Calculated properties

NbPt3, (100) film, thickness t ≈ 9 Å | rMS-RPBEl | mean density of states in a window of roughly ±0.2 eV centred on E_F: 0.608 states/eV per atom